Computed values

## gas-phase dissociative ionization e⁻ + SeCl(OiPr) → SeCl + OiPr⁺ (rearranged) + 2 e⁻
PBE0-D3(BJ)//ωB97X-D3(BJ) results
remark: not checked against measurements
thermochemical threshold energy at 0 K: 7.95 eV

## amorphous mixed oxide of indium, gallium and zinc in the atomic proportions 1:2:1, Ga atom (bonded to 4 O; 3.14 Å from the defect) at interstitial H (charge +1; as a hydroxyl; nearest metals Zn at 2.4 Å, Zn at 2.5 Å, Zn at 2.7 Å, Ga at 3.1 Å and Ga at 3.1 Å)
LAK on r2SCAN geometries results
remark: such values missed their lab check; a learned potential made the glass
quadrupole coupling C_Q of ⁷¹Ga: 35.0 MHz

## Si3N4 on the polar faces of GaN, N atom (bonded to 2 Si at 1.73 to 1.75 Å and 1 Ga at 1.94 Å; 3.1 Å from the defect's centre; 1.2 Å into the amorphous Si3N4 from the interface at the Ga face (0001) of GaN) at an N vacancy (charge -1; 1.4 Å into the GaN from the interface at the Ga face (0001) of GaN) in a stack
PBEsol ΔSCF on HSE06 geometries results
remark: atoms' shifts narrowly missed their lab check; one small model of the interface; includes this model's interface dipole
core-level N 1s binding-energy shift (relative to the mean line inside the GaN without the defect): -0.80 eV
initial-state part of the N 1s shift (relative to the mean line inside the GaN without the defect): -1.13 eV
final-state (screening) part of the N 1s shift (relative to the mean line inside the GaN without the defect): 0.33 eV

## hydroxylated rutile SnO2(110), with 4.7 terminal OH and 4.7 bridging OH per nm², after replacing 9.3 OH per nm² by Cl, reaction OH(surface) + HCl(g) → Cl(surface) + H2O(g), 1.29 nm² supercell
HSE06//r2SCAN+rVV10 results
remark: not checked against measurements; sensitive to the slab's thickness
mean reaction energy (from zero up to this coverage): 0.04 eV
mean reaction energy (from 7.0 per nm² up to this coverage): 0.52 eV

## the reaction TiNI2* → TiI2* + N* on N/Ti-terminated TiN(100)
r2SCAN+rVV10//rev-vdW-DF2 results
remark: the same calculation in rev-vdW-DF2 missed its lab check; a much lower path may exist
activation barrier from the adsorbed reactant: 3.64 eV

## wurtzite GaN with In on 50% of the cation sites, stress-free, one quasi-random Ga24In24N48 cell
hybrid DFT (HSE06) results
remark: not checked against measurements
lattice constant a: 3.361 Å
lattice constant c: 5.433 Å

## Al3Nb [I4/mmm], randomly placed Nb atoms on Al sites, D022 structure, 3.1 per 100 lattice sites, or 4% of the Al sites
r2SCAN on PBEsol geometries results
rough share of the projected density of states at the Fermi level (on Al): 10 %
rough share of the projected density of states at the Fermi level (on Nb): 90 %

## diamond cubic Si [Fd-3m], Ge_Si-C_i, charge +1, spin 1/2, about Cs symmetry, nucleus: Si with 1 C at 1.85 Å, 2 Si at 2.34 Å and 1 Ge at 2.50 Å, 1.85 Å from the atom with the most spin
DD-PBE0 on HSE06 geometries results
remark: sensitive to the k-mesh
net spin on the atom (in its Voronoi cell): 0.018 electrons

## an adlayer of NH3 on Rh(211), 1.07 nm² cell
rev-vdW-DF2 results
work function (7.5 per nm²): 2.24 eV
mean Bader charge per adsorbate (7.5 per nm²): 0.01 e

## HfZrO4 [Pc], Ga_Hf, polar orthorhombic phase, Hf and Zr in alternate (001) planes, charge 0, spin 1/2, about C1 symmetry, nucleus: Ga with 6 O at 1.98 to 2.05 Å, part of the defect, 2.03 Å from the atom with the most spin
hybrid DFT (HSE06) results
remark: a lower, rearranged state exists
quadrupole coupling eQVzz/h of ⁶⁹Ga: 12.8 MHz
field-gradient asymmetry η: 0.66
net spin on the atom (in its Voronoi cell): -0.009 electrons
net s spin on the atom (in its PAW sphere): -0.005 electrons
net p spin on the atom (in its PAW sphere): -0.007 electrons

## amorphous InGaZnO4 (a-InGaZnO4), O atom (bonded to 2 In and 1 Ga; to 3 In and 1 Ga without the defect; 2.49 Å from the defect) at an O vacancy (charge 0; the missing O was bonded to 3 In and 1 Ga; nearest metals In at 1.7 Å, In at 2.2 Å, Ga at 2.2 Å, In at 2.3 Å and Ga at 3.5 Å)
DFT (r2SCAN) results
remark: not checked against measurements; a learned potential made the glass; it may ionize in a larger cell; with the core hole its sign may differ
initial-state O 1s binding-energy shift (relative to its element's mean in the defect-free film): -0.37 eV
initial-state O 1s binding-energy shift (relative to the same atom without the defect): 0.19 eV

## gas-phase dissociative ionization e⁻ + RuCp(dmpd) → Ru(dmpd) + Cp⁺ + 2 e⁻, dmpd: 2,4-dimethylpentadienyl
r2SCAN-D4//ωB97X-D3(BJ) results
remark: not checked against measurements
thermochemical threshold energy at 0 K: 13.40 eV

## aqueous conversion of [TiO(OH)4]²⁻ to [Ti(H3SiO4)(OH)5]²⁻ by uptake of one neutral H4SiO4 molecule, ligand, in any protonation state: silicate
DLPNO-CCSD(T)/CBS//B3LYP-D4 plus ωB97M-V/SMD solvation with no outer waters results
remark: not checked against measurements, and ωB97M-V/SMD's mean absolute error on binding constants is 8.1 log units
log10 of the equilibrium constant at 25 °C: 0.6

## amorphous In-Zn mixed oxide with a molar In-to-Zn ratio of 1:1, O atom (bonded to 2 In and 2 Zn; 2.79 Å from the defect) at an O vacancy holding two H (charge +2; as one H on metal and a hydroxyl; the missing O was bonded to 2 In and 1 Zn; nearest metals Zn at 1.9 Å, In at 2.0 Å, In at 2.3 Å, In at 3.2 Å and In at 3.4 Å)
DFT (r2SCAN) results
remark: not checked against measurements; a learned potential made the glass; without the cell's charged background, about 0.2 eV higher per unit of positive charge; with the core hole its sign may differ
initial-state O 1s binding-energy shift (relative to its element's mean in the defect-free film): 0.04 eV
initial-state O 1s binding-energy shift (relative to the same atom without the defect): 0.14 eV

## clean Cu(111), reaction IiPr → C9H15N2* + H* (by C-H scission; IiPr = 1,3-diisopropylimidazol-2-ylidene), surface cell area 1.48 nm²
rev-vdW-DF2//r2SCAN+rVV10 results
remark: not checked against measurements
reaction energy (from the separated reactants to the adsorbed products, with the surface annealed): -1.18 eV

## reaction Ta((CH3)3CN)(NH3)* → Ta((CH3)3CNH)(NH2)* on N-terminated ε-TaN(10-11)
harmonic transition-state theory on optB88-vdW//rev-vdW-DF2 results
remark: the same calculation in rev-vdW-DF2 missed its lab check on barriers; a much lower path may exist
log10 of the forward rate constant in s⁻¹ (200 °C): -0.5
log10 of the forward rate constant in s⁻¹ (300 °C): 1.8
log10 of the forward rate constant in s⁻¹ (400 °C): 3.4
log10 of the backward rate constant in s⁻¹ (300 °C): -2.3

## the gas-phase dissociation Ta(OH)4 → Ta(OH)3 + OH
r2SCAN-D4//ωB97X-D3(BJ) results
remark: not checked against measurements
bond dissociation energy at 0 K: 4.64 eV

## α-quartz SiO2, V_O-V_Si, spin state with total moment 0 μB for defect charge +2 and 1 μB for defect charge +1, metastable form of the defect at charge +2
HISS results
remark: a lower electronic state was found; it has rearranged away from the named sites; one charge is never the lowest (negative U); an unsure charge correction; other motions may carry the capture; the carrier changes its orbital on the way; one vibration describes it poorly; from an extrapolated curve; such barriers missed their lab check, and real ones can be far lower
Marcus capture barrier (electron capture at charge +2): 0.36 eV

## aqueous Si-Sn scission with OH⁻ as the etching species (SiH2(OH)-SnH3 cluster for SiGeSn), with 3 extra explicit water molecules and 1 M etchant, via an associative route
PBE0-D3(BJ)/SMD//B3LYP-D4 results
remark: this method missed its lab check
Gibbs energy of the product complex relative to the separated reactants (25 °C): -71.1 kJ/mol

## the gas-phase dissociative ionization e⁻ + ZnCl(NMe2) → Zn(NMe2) + Cl⁺ + 2 e⁻
B2GP-PLYP-D3(BJ)//ωB97X-D3(BJ) results
remark: not checked against measurements
thermochemical threshold energy at 0 K: 17.41 eV

## reaction WOF4(g) → WF4(g) + O(g)
CCSD(T)//ωB97X-D3(BJ) results
remark: not checked against measurements
bond dissociation energy at 0 K: 7.13 eV

## non-crystalline Al2O3, one H2O molecule, at one supercell's bottleneck, with a closest H–O contact of 1.87 Å and its centre 1.7 Å from the nearest atom of the empty host
rev-vdW-DF2 on r2SCAN+rVV10 geometries results
remark: not checked against measurements; a learned potential made the glass; for the intact gas, which may also react with the glass; the gas reacts beyond the saddle; a lower path may be missing
barrier to permeation (highest point of the easiest path through the glass, relative to the free gas): 2.27 eV
barrier to diffusion (highest point of the easiest path through the glass, relative to the lowest site): 3.23 eV

## amorphous In-Ga-Zn oxide (In:Ga:Zn = 3:1:2), O atom (bonded to 3 In and 1 Zn; 3.46 Å from the defect) at interstitial H (charge -1; as H on metal; nearest metals Ga at 1.8 Å, In at 1.8 Å, Zn at 2.9 Å, In at 3.0 Å and In at 3.3 Å)
LAK on r2SCAN geometries results
remark: such values missed their lab check; a learned potential made the glass; usually not the lowest form at this charge
quadrupole coupling C_Q of ¹⁷O: 3.18 MHz

## substitutional C on the S site in freestanding 1T-HfS2 monolayer
r2SCAN+rVV10 with spin–orbit coupling results
remark: the same atoms are lower as another defect; one charge is never the lowest in HSE06 (negative U); such values missed their lab check
transition level above valence band (0/-1): 0.79 eV
transition level below conduction band (0/-1): 0.78 eV
transition level relative to the vacuum level (0/-1): -5.85 eV

## freestanding (110)-oriented tetragonal HfO2 (P42/nmc) thin film with a thickness of 2 cation layers, Miller indices based on a 3.6 × 3.6 × 5.2 Å unit cell, in-plane lattice constants relaxed with symmetry imposed, areas taken before relaxation, unpassivated
HSE06 on r2SCAN+rVV10 geometries results
remark: not checked against measurements; the film left that phase as it relaxed, and what it became depends on the search; the k-mesh can miss a band edge
ionisation energy (mean of both faces): 6.66 eV
electron affinity (mean of both faces): 3.17 eV
calculated band gap (counting any surface states): 3.49 eV

## an O vacancy near the interface of amorphous Al2O3 on amorphous SiO2, 0.9 Å into the amorphous SiO2 from interface 1, total charge 0, reaction: Si-Si + H2 → Si-H + H-Si
r2SCAN+rVV10 results
remark: one path at one site in one model; not checked against measurements
forward barrier: 2.65 eV
reverse barrier: 1.77 eV
reaction energy (final less initial state): 0.88 eV

## surface step CH3C(O)2CHC(CH2)O* + O* → CH3C(O)2CHC(CH)O* + OH* on the (10-11) face of ruthenium
harmonic transition-state theory on RPBE//rev-vdW-DF2 results
remark: close to its periodic image, so may depend on the cell's size
log10 of the forward rate constant in s⁻¹ (200 °C, per site at unit coverages): -5.0
log10 of the forward rate constant in s⁻¹ (300 °C, per site at unit coverages): -1.9
log10 of the forward rate constant in s⁻¹ (400 °C, per site at unit coverages): 0.3
log10 of the backward rate constant in s⁻¹ (300 °C, per site at unit coverages): 5.5

## dissociative electron capture by gaseous WO(NH2)2 to give W(NH2)2 + O⁻
PBE0-D3(BJ)//ωB97X-D3(BJ) results
remark: not checked against measurements; a ground state's spin is unsure
thermochemical threshold energy at 0 K: 6.36 eV

## Hf0.5Zr0.5O2:Ba (Pca2₁, 3.12% cation-site substitution, 1.56% of O sites vacant for charge balance), one Zr16Hf15BaO63 quasi-random supercell as a single-domain (001) film, equibiaxial strain of +1%, Voigt axes set with 1 on the long axis and 3 on the polarization vector counted from the fluorite structure
DFT (PBEsol) results
remark: not checked against measurements
elastic constant C11: 309 GPa
elastic constant C22: 343 GPa
elastic constant C33: 339 GPa
elastic constant C23: 109 GPa
elastic constant C13: 93 GPa
elastic constant C12: 109 GPa

## wurtzite GaN with Sc on 45.8% of the cation sites, stress-free, one quasi-random Ga26Sc22N48 cell, uniform polarization reversal through the layered hexagonal structure
HSE06 on r2SCAN+rVV10 geometries results
remark: not checked against measurements
switching barrier: 117.5 meV per formula unit

## an intermediate of the gas-phase ligand exchange TiF4 + Al(CH3)2Cl → TiClF3 + Al(CH3)2F, singlet, with both the old and the new bonds
r2SCAN-D4//ωB97X-D3(BJ) results
remark: not checked against measurements
enthalpy at 298 K relative to the separated reactants: -91.1 kJ/mol

## nitrided SiO2 on Si0.75Ge0.25(110) strained to Si, Ge atom (bonded to 3 Si at 2.38 to 2.40 Å and 1 Ge at 2.44 Å; 6.6 Å into the Si0.75Ge0.25 from the interface) in a stack
r2SCAN ΔSCF on HSE06 geometries results
remark: atoms' shifts narrowly missed their lab check; one small model of the interface
core-level Ge 2p binding-energy shift (relative to the mean line inside the Si0.75Ge0.25): 0.03 eV